DFT results

compound, system, theory, remark, result
non-crystalline InGaZnO4, O atom (of those within 4 Å) whose 1s level changes most at interstitial H (charge -1), r2SCAN ΔSCF, "not checked against measurements; a learned potential made the glass; without the cell's charged background, about 0.2 eV higher per unit of positive charge; some sites aren't minima in HSE06; some sites include a lasting rearrangement of the glass; most sites probably have a lower form", "avg. ΔBE(O 1s) (5 sites bonded to 2 In + 1 Ga + 1 Zn, vs. mean O BE of the defect-free film) -0.36 eV; O 1s BE shift vs. the defect-free film's O mean (average of the 3 sites with 3 In as bonded neighbors) -0.89 eV; average O 1s BE shift for the 3 sites with 1 In and 2 Ga nearest neighbors (vs. the O mean in the defect-free film) 0.43 eV; avg. ΔBE(O 1s) (4 sites bonded to 1 In + 1 Ga + 1 Zn, vs. mean O BE of the defect-free film) -0.40 eV; avg. ΔBE(O 1s) (16 sites bonded to 1 In + 1 Ga + 2 Zn, vs. mean O BE of the defect-free film) -0.04 eV"
α-cristobalite SiO2(101) slab with single (Q3) silanols at a coverage of 4.9 nm⁻², "O atom (in C6H19GaHfN3O2; bonded to H and Ga; accepting an H bond from O) of the adsorbed product of the step Ga-O-H* + Hf(NMe2)4 → Ga-O-Hf(NMe2)3* + HNMe2 (earlier: GaMe3 binds at O-H and loses Me as CH4, then H2O replaces the grafted group's Me with OH, releasing CH4 (twice)), coverage 0.61 per nm²", r2SCAN ΔSCF on r2SCAN+rVV10 geometries, not checked against measurements; the product may have lower forms, "O 1s CLS relative to O coordinated to 2 H in an isolated H2O molecule -1.96 eV; O 1s CLS in the initial-state approximation, relative to O bonded to 2 H in an isolated H2O molecule 0.42 eV; O 1s BE shift due to final-state effects, referenced to O with 2 bonded H neighbors in H2O vapor -2.38 eV"